{"formula": "Bi3SbO2S4", "sg": "Cm", "xc": "PBEsol", "volume per atom [Å^3/atom]": 22.0}